DFT results

PbMg, film, in (100) orientation,, ≈11-Å-thick layer with the outermost Mg substituted by In, indices in the ordered crystal's lattice basis by PBEsol -> mean distance to the closest neighbouring atom 3.167 Å, z_max − z_min of the atomic positions 8.536 Å
TiSnS4 (C2/m) by PET-OMat-S (machine-learned potential) (remark: doubtful: it includes the strain energy of another functional's geometry) -> formation enthalpy -0.75 eV atom⁻¹